* C12H20N2NiO12 (P-1, no. 2): r2SCAN+U+rVV10 H–O nearest-neighbor distance 0.98 Å, N–H nearest-neighbor distance 1.03 Å, H–C nearest-neighbor distance 1.08 Å, C–O nearest-neighbor distance 1.26 Å, shortest C–C distance 1.37 Å, Ni–O nearest-neighbor distance 2.03 Å
* K2FeCl5·H2O (Pnma): r2SCAN+U O–H nearest-neighbor distance 0.98 Å, Fe–O nearest-neighbor distance 2.06 Å, H–Cl nearest-neighbor distance 2.13 Å, Fe–Cl nearest-neighbor distance 2.35 Å, K–Cl nearest-neighbor distance 3.25 Å